Crystal  Symmetry  Method  Energy relative to the composition-weighted average of HgIn<sub>2</sub>Se<sub>4</sub> and HgAl<sub>2</sub>Se<sub>4</sub> in their I-4 forms [meV atom⁻¹]
HgAlInSe4  C2  PW91  1.879